Q: What does r2SCAN, quasi-harmonic to first order give for Ba4Zr3O10 (I4/mmm)?
A: The Grüneisen γ (300 K, r²SCAN) is 1.32 and the thermal pressure coefficient αK_T at 300 K calculated with r²SCAN is 2.93 MPa/K.